DFT results

[r2SCAN] ZrTiSiGe (#25) (remark: doubtful: it includes the strain energy of another functional's geometry): E_form = -0.5 eV/atom
[PBEsol] HfZrC2 (#123), -3.6% uniaxial strain along [001]: strain averaged over the two transverse directions = 0.660 %
[PBE0@PBE] WSTe (#6): calculated minimum vertical band gap = 1.833 eV
[EAM (force field)] PtCuAl4 (#123): lowest Γ-point phonon frequency excluding acoustic modes (imaginary reported as negative) = -84.03 cm⁻¹